rev-vdW-DF2 gives the band of the rock of SiH2 bonded to Cl and Si (mixed with the motion of the slab's own bonds; one mode per cell) at the reacting site after the step SiH2Cl2(g) → SiH2Cl* + Cl* (at an adatom and the nearest rest atom (bare Si and bare Si)) on clean Si(111)-2×2 with adatoms (A_cell = 1.5 nm²) (remark: not checked against measurements; the product may have lower forms) an integrated IR absorption intensity per cell, polarised along the surface normal of 0.0 km/mol. rev-vdW-DF2 predicts that CHCCH adsorbed on the Ir (111) facet has a closest C(ads)–Ir(surf) contact of 2.06 Å, a C-H bond length of the adsorbed species of 1.09 Å and a maximum C-C bond length within the adsorbate of 1.40 Å. ωB97M-V//ωB97X-D3(BJ) predicts that the gas-phase dissociative ionization e⁻ + VBr2 → VBr + Br⁺ + 2 e⁻ (remark: not checked against measurements) has a 0 K thermochemical threshold energy of 15.69 eV. r2SCAN+rVV10 gives a freestanding (101)-oriented ZrO2 thin film 8 cation layers thick, cut from the ferroelectric orthorhombic Pca2_1 phase (polar c axis, +3% in-plane biaxial strain, 1 OH⁻ on the P+ face and 1 H⁺ on the P− face per 39 Å²) (remark: not checked against measurements) a mean d(M–O_2c) at the P⁻ surface of 1.99 Å, a mean QTAIM charge of O coordinated by 2 cations at the negative-polarization surface of -1.25 e, a mean d(M–O_3c) at the P⁻ surface of 2.19 Å, a mean QTAIM charge of O coordinated by 3 cations at the negative-polarization surface of -1.32 e, an avg. OH–cation bond length (CN 2, negative polar face) of 2.28 Å and an avg. Bader partial charge of OH (bound to 2 cations, negative polar surface) of -0.72 e. r2SCAN+rVV10//rev-vdW-DF2 predicts that CH3CH(CH3)NCHCNC(CH3)CH3(a) → CH3CH(CH3)NCHCNC(CH2)CH3(a) + H(a) on the Ni(111) facet (remark: the same calculation in rev-vdW-DF2 missed its lab check) has an activation energy from the adsorbed reactant of 0.81 eV. HSE06 on r2SCAN geometries predicts that an In atom (bonded to 5 O at 2.06 to 2.18 Å) in amorphous mixed oxide of indium, gallium and zinc in the atomic proportions 3:1:1 (melt-quench model no. 3, without defects) (remark: such values missed their lab check, which had only other elements; a learned potential made the glass) has a ¹¹⁵In C_Q of 269 MHz. HSE06 (partly with r2SCAN force constants) + T-matrix and Boltzmann transport gives Ga-site Si in α-gallium(III) oxide (space group R-3c, no. 167) (N_defect = 1e20 cm^-3, charge state +1, free-carrier scattering omitted) (remark: the same calculation in r2SCAN missed its lab check on dopants that give free carriers) a mean inverse phonon lifetime at 1.5 THz from the defect mass difference alone of 0.084 ns⁻¹, a mean inverse phonon lifetime at 2 THz from the defect mass difference alone of 0.28 ns⁻¹, a mean inverse phonon lifetime at 3 THz from the defect mass difference alone of 1.6 ns⁻¹, a mean inverse phonon lifetime at 4 THz from the defect mass difference alone of 7.8 ns⁻¹, a mean inverse phonon lifetime at 6 THz from the defect mass difference alone of 32 ns⁻¹ and a mean inverse phonon lifetime at 8 THz from the defect mass difference alone of 41 ns⁻¹. DFT-LDA gives Sr-substituted rutile TiO2 with interstitial hydrogen (16-f.u. supercell, 1 Sr_Ti, 2 H_i) (lowest-energy configuration in the search, zero-stress geometry, symmetry P1, a ≤ b along the parent rutile axes) (remark: the same calculation in PBEsol on the r2SCAN+rVV10 structure missed its lab check; the rutile cell can't hold a distortion that may lower it) an optical dielectric constant ε_opt (E ∥ a) of 6.76, an ε^∞_bb of 6.80 and a clamped-ion dielectric constant in the c direction of 7.74. r2SCAN+rVV10 predicts that cubic zinc-blende GaN with 12.5% of the cations substituted by Mg and 12.5% by Si (fully relaxed, single Ga36Mg6Si6N48 SQS) has an average volume per cation of 22.30 Å^3. ωB97M-V//ωB97X-D3(BJ) predicts that the gas-phase dissociative ionization e⁻ + SiH2(nBu) → SiH(nBu) + H⁺ + 2 e⁻ (remark: not checked against measurements) has a 0 K thermochemical threshold energy of 16.16 eV. rev-vdW-DF2 gives the reaction Ru(cymene)(chd)* → Ru(cyclo[C(C(CH3)2)CHCHC(CH3)CHCH])(chd)* + H* on Ru(0001) precovered with 5.0 H per nm² (1.59 nm² cell, chd: 1,3-cyclohexadiene, cymene: p-cymene) (remark: the search may have missed a lower arrangement of the layer) a C-H bond length in the transition state (breaking bond) of 1.48 Å, a magnitude of the imaginary frequency at the transition state in the rigid-slab approximation of 830 1/cm, a net charge on the adsorbate at the saddle point (Bader partitioning) of -0.20 e and a change in forward activation energy on including zero-point energy of -0.13 eV. PBE0-D3(BJ)//ωB97X-D3(BJ) predicts that the gas-phase dissociative ionization e⁻ + CrOF3 → CrOF2 + F⁺ + 2 e⁻ (remark: not checked against measurements) has a 0 K thermochemical threshold energy of 20.85 eV. GGA-PBEsol gives the densely packed step exposing a triangular microfacet (step B) on the (111) facet of CoSi2 (cobalt disilicide) (fluorite structure, unreconstructed, terrace ending in a whole Si-Co-Si layer, one layer high, from the vicinal (221) surface with terraces 10.8 Å wide, lowest-energy edge termination in PBEsol at midway chemical potentials, whose least coordinated atom is Co with 6 neighbours, stoichiometric, mean over the Si atoms with 6 neighbours within 2.76 Å) an outward relaxation perpendicular to the vicinal surface relative to the bulk-terminated position of -0.12 Å and a mean bond strain with respect to the bulk crystal of -1.9 %. GGA-PBEsol gives magnesium-doped wurtzite ZnO (66.7% of cation sites) (film orientation (0001), -3% biaxial strain, Mg32Zn16O48 simulation cell, one quasi-random structure) (remark: not checked against measurements) an a of 3.169 Å and a lattice constant c of 5.288 Å. BEEF-vdW on rescaled rev-vdW-DF2 geometries gives subsurface interstitial B under the Co/Si-terminated CoSi(100) surface (1.3 B atoms/nm², most stable site up to 2.15 Å deep) (remark: the same calculation in rev-vdW-DF2 missed its lab check on pure metals; a host atom moved far off its site; metastable, as a structure with a displaced host atom lies lower; reference state: run without spin, though it may be magnetic) a relative energy vs. surface B of 0.32 eV. PBE0-D3(BJ) gives gaseous BBr3(AsH3) a dipole moment of the molecule, μ of 5.14 D, an orbital energy of the HOMO of -7.58 eV, a calculated H-L gap of 6.52 eV, a ZPE of 81.4 kJ mol⁻¹, a standard entropy S° at 298 K of 397 J/(mol K) and a harmonic frequency of the mode with the highest IR intensity of 686 1/cm. RPBE + dilute-defect thermodynamics predicts that antisite Al on the Pt sublattice in AlPt (space group P213, no. 198) (remark: not checked against measurements; may not be converged with the cell's size) has an effective defect formation energy in the stoichiometric compound at low temperature of 2.13 eV. PBE0-D3(BJ)//ωB97X-D3(BJ) gives the gas-phase dissociative ionization e⁻ + SiH3(SiMe3) → SiH2(SiMe3)⁺ + H + 2 e⁻ (remark: not checked against measurements) a 0 K thermochemical threshold energy of 10.69 eV. r2SCAN+rVV10 predicts that a w-GaN(0001) parallel-plate capacitor (CoAl(110) plates, shorted, V = 0) (8 cation monolayers, CsCl-structured CoAl epitaxially strained to the film, atomically sharp interfaces, single domain, layers counted from the interface P points away from) (remark: not checked against measurements) has an out-of-plane polar displacement of cations relative to anions in cation layer 7 of 0.65 Å and an out-of-plane polar displacement of cations relative to anions in cation layer 8 of 0.70 Å. LAK predicts that Ni5Ge3 (space group C2/c, no. 15) (r2SCAN-relaxed structure, c < b < a) has a ρ_0λ from the directionally averaged conductivity in the constant-mean-free-path approximation of 14.1 ×10⁻¹⁶ Ω m². r2SCAN+rVV10 predicts that the etch step HF(g) → F (on 1 Hf) + H (on 1 O) (HF splitting its H-F bond, starting over Hf and O) on a-HfO2 with 6.7 F/nm² (A = 1.19 nm² per surface cell) (remark: not checked against measurements; no saddle was found; one patch of a glass that a learned potential made; the barrier from the intact adsorbed state is unknown; the surface is metastable, as it has a lower form) has an E_a from the initial state of the path of 0.00 eV. r2SCAN+rVV10 predicts that the reaction Ti-O + H2O → Ti-OH + H-O of one molecule with one Ti-O bond in glassy TiO2 (reacted configuration for one typical 1.77 Å bond, starting first shell of attacked Ti: 6 O, of departing O: 2 Ti, starting angle at O 155°) (remark: a learned potential made the glass; other bonds change too; the attacked bond doesn't fully break) has a Bader charge on the attacked Ti atom of 2.32 e, a q_Bader(leaving O) of -1.27 e, a q_Bader(O of the molecule) of -1.19 e and a net atomic charge of the transferred H from Bader analysis of 0.64 e. DFT-LDA predicts that polar orthorhombic (Pca21) HfO2 with Ti on 6.25% of the cation sites ((111) film at +3% biaxial strain, one quasi-random Hf30Ti2O64 cell, uniform polarization reversal with oxygen crossing the cation planes, through Pbcm) (remark: not checked against measurements) has a ferroelectric switching barrier of 181.2 meV per formula unit, an energy of the switched state relative to the initial state, with the dopant sites unchanged of 6.8 meV per formula unit and a P_sp (half the switching charge along c) of 77.8 μC cm⁻². r2SCAN+rVV10 gives a tetragonal PbTiO3(001) thin film (space group P4mm) with vanadium (001) top and bottom electrodes shorted together (16 cation planes thick, ending in TiO2 below and PbO above, bcc V strained to fit the film, abrupt single-domain model, polarized away from the top interface) (remark: not checked against measurements; the electrode is strained by up to 7.9%; carriers spilled into the film in r2SCAN+rVV10, so barriers and fields reflect a pinned band edge, not the interface) a thickness-direction zero-field polarization of the structure midway through the film of 85.9 μC cm⁻². GGA-PBEsol gives rutile TiO2 ((110) film strained 25% of the way to the lattice of RuO2, space group Cmm2, the ideal rutile cell's axes a ≤ b) (remark: the same calculation in r2SCAN+rVV10 missed its lab check; functionals disagree on whether it's polar; the cell is polar, so this may be a frozen ferroelectric's response; its symmetry isn't settled; r2SCAN+rVV10 missed a lab check of how strain shifts anatase's soft mode; undoped rutile TiO2 comes out much too soft) a frequency of the soft mode polarized along a of 91 1/cm, a soft phonon frequency for polarization along b of 91 1/cm, a soft TO mode frequency for E ∥ c of 89 1/cm, a relative weight of the soft mode in the phonon part of the permittivity (E ∥ a) of 0.61, a soft-mode fraction of the ionic dielectric tensor component ε_ion,bb of 0.61 and a soft-mode share of the c-axis lattice permittivity of 0.53. scalar-relativistic ωB97M-V gives an isolated system of one neutral nickel atom and one neutral rhodium atom (lowest-lying state found, central collision (b = 0), energy in the centre-of-mass frame) (remark: not checked against measurements) a r_min at 1 eV of 1.728 Å, a r_min at 3 eV of 1.637 Å, a r_min at 10 eV of 1.472 Å, a r_min at 30 eV of 1.272 Å, a r_min at 100 eV of 1.031 Å and a r_min at 300 eV of 0.812 Å. r²SCAN gives an O atom (bonded to 1 In and 2 Ga; 2.45 Å from the defect) at an O vacancy (charge +2; the missing O was bonded to 3 In; nearest metals In at 2.2 Å, In at 2.3 Å, In at 2.6 Å, Ga at 3.3 Å and Zn at 3.7 Å) in low-density non-crystalline InGaZnO4 (mass density 4.75 g/cm³) (remark: not checked against measurements; a learned potential made the glass; includes a lasting rearrangement of the glass; without the cell's charged background, about 0.2 eV higher per unit of positive charge; with the core hole its sign may differ) an initial-state O 1s core-level shift (CLS) from the mean O binding energy in the defect-free film of 0.12 eV and an initial-state ΔBE(O 1s) vs. the same atom without the defect of -0.34 eV. r2SCAN-D4//PBE0-D3(BJ) predicts that the gas-phase reaction WOF4(NH3) → WOF4 + NH3 (remark: this method missed its lab check) has a BDE_298 of 101.6 kJ mol⁻¹. LAK + Landauer transport gives a symmetric Σ5 [001] tilt grain boundary on the (310) plane of CsCl-type RuAl containing P in place of Al (solute concentration per unit boundary area: 1.18 nm⁻²) (remark: the same calculation in r2SCAN missed its lab check on pure metals' clean boundaries; may not be converged) a change in specific resistance relative to the clean grain boundary of 0.070 fΩ m², a specific resistance of 2.64 fΩ m², a mean electron reflectivity of 77.4 % and a Landauer conductance per unit area of 0.2935 ×10¹⁵ S/m². r2SCAN+rVV10 gives one Xe atom in organosilicate glass (SiCOH) with CH2 as a quarter of its bridges (modelled as Si32C16O48H32) (at one cell's bottleneck, in a ring of 10 Si, 3 C and 7 O atoms, centred 1.27 Å from the nearest atom of the undisturbed glass, closest contact Xe to H 2.57 Å) (remark: not checked against measurements; the glass is a bond-switching model) an overall permeation barrier along the optimal minimum-energy path (MEP) through the glass, referenced to the isolated gas species of 1.97 eV, an activation energy for diffusion, from the most stable site to the top of the easiest path through the glass of 2.33 eV and a ZPE correction to the activation energy of permeation of 0.01 eV. ωB97M-V//r2SCAN+rVV10 predicts that the reaction O-H* + Hf(MeCp)2Me2 → O-Hf(MeCp)2Me* + CH4 (Hf(MeCp)2Me2 = dimethylbis(methylcyclopentadienyl)hafnium) on amorphous Al2O3 with 7.2 OH per nm² (2.22 nm² cell) (remark: r2SCAN+rVV10 missed its lab check on barriers; includes a surface proton's move; one patch of a glass that a learned potential made; the slab has a lower form) has a reaction barrier from the adsorbed state of 0.43 eV. r²SCAN gives a pair of substitutional silicon (replacing copper) and interstitial oxygen atoms in Cu (copper) (space group Fm-3m, no. 225) (cell with 108 lattice sites, defect–defect distance 3.28 Å, 3 bridging host atoms, O 6-fold coordinated to Cu) (remark: not checked against measurements) a binding energy (positive for attraction) of -0.090 eV.